DFT results

ordered TaW0.5Mo0.5 (Fm-3m, no. 225) by HSE -> E_form -0.15 eV atom⁻¹
Zn2SeTe (I-42d) by GGA-PBEsol -> direction-averaged hole mass mh (harmonic mean) 0.220 m_0, G_VRH 26.16 GPa, Young's modulus (Voigt–Reuss–Hill average) 68.11 GPa, energy relative to the P3m1 phase -20.86 meV atom⁻¹, Poisson's ratio (Hill) 0.302
La2Cu2In (Immm, no. 71) by GGA-PBEsol -> density of states N(E) averaged over approximately EF ± 0.2 eV 0.817 states/eV per atom, G_VRH 20.35 GPa, Young's modulus (Voigt–Reuss–Hill average) 55.38 GPa, Poisson's ratio (Hill) 0.360, polycrystalline longitudinal sound velocity 3.512 km/s, polycrystalline transverse sound velocity 1.641 km/s
BaMgSe2 (Cmcm), on the lattice of BaMgS2 by evGW0@r2SCAN -> calculated band gap 2.95 eV
Ti2PtAuIn2 (P-6m2) by BEEF-vdW -> E_form -0.33 eV atom⁻¹
ordered HgS0.4Se0.6 (R3m, no. 160) by r²SCAN -> ρ 7.702 g/cm^3, mean nearest-neighbour distance 2.618 Å, a-axis length 4.298 Å, cell parameter along the c axis 52.73 Å, mean distance between the mercury site and the 4 closest atoms 2.634 Å
PbMn2I6 (C2/m, no. 12) by r2SCAN+rVV10 (remark: doubtful) -> direction-averaged hole mass mh (harmonic mean) 1.080 m_0
chalcopyrite CuGaSe2 by r2SCAN+D3(BJ) -> calculated minimum direct band gap 0.642 eV [expt.: band gap = 1.7 eV (chalcopyrite, 298 K)]
Na2AgCl3 (Immm, no. 71) by r²SCAN -> volume 21.8 Å³/atom
WNbS2TeSe (Pm, no. 6) by vdW-DF-cx -> density of states N(E) averaged over approximately EF ± 0.4 eV 0.408 states/eV per atom
ordered CGe0.6Si0.4 (R3m, no. 160) by r²SCAN -> density of states N(E) averaged over approximately EF ± 0.2 eV 0.157 states/eV per atom
ScAlPAs (R3m, no. 160), biaxial ε∥ = -1%, (11-20) plane by r²SCAN -> cell parameter along the c axis 40.33 Å, ρ 3.054 g/cm^3, mean nearest-neighbour distance 2.459 Å, distance from phosphorus to the closest atom in its first coordination shell 2.363 Å, longest P–neighbour distance in the first coordination sphere 2.558 Å, strain perpendicular to the (11-20) plane 0.980 %
ordered Rb0.5Cs0.5PbAs (C2/m, no. 12) by SevenNet-l3i5 (machine-learned potential) -> minimum optical phonon frequency ω_min at the Γ point (imaginary modes negative) 25.04 1/cm
ZrS (P4/nmm, no. 129), biaxial ε∥ = +2%, (001) plane by HSE (remark: doubtful) -> average band velocity magnitude at EF 5.852 10⁵ m/s, strain energy Es 7.620 meV atom⁻¹
cubic Mn2RuSn (F-43m, no. 216) by PBEsol+DMFT -> largest local d moment surviving at long times in the paramagnet 3.649 μB, largest instantaneous d-electron local moment 3.792 μB
ordered CuIn0.5Al0.5Te0.5Se1.5 (P1, no. 1) by WC -> calculated minimum direct band gap 0.224 eV
Zr4V3CrGe4 (C2/m, no. 12) by GGA-PBEsol -> volume 16.3 Å³/atom
ordered Sc0.5In0.25Ga0.25N (P2/m, no. 10), biaxial ε∥ = +2.4%, (001) plane by r²SCAN -> a-axis length 5.546 Å, b-axis lattice constant 3.278 Å, cell parameter along the c axis 5.504 Å, ρ 5.853 g/cm^3, mean nearest-neighbour distance 2.255 Å, distance from scandium to the closest atom in its first coordination shell 2.237 Å
TiCrRu5Ir (Amm2, no. 38), 12 GPa by GGA-PBEsol -> volume 13.0 Å³/atom
MnSc2S2Se2 (P1) by HSE -> net magnetic moment μ 0.71 μB per atom
PtNi5 (Cmmm, no. 65) by HSE -> calculated band gap 0.00 eV
TaTiW3 (I4mm, no. 107) by r2SCAN+rVV10 -> calculated band gap 0.00 eV
KGaSi (P-6m2) by LDA (remark: doubtful: it includes the strain energy of another functional's geometry) -> E_form -0.12 eV atom⁻¹
Rb3ClIBr (Imm2, no. 44) by r²SCAN -> static k value 5.7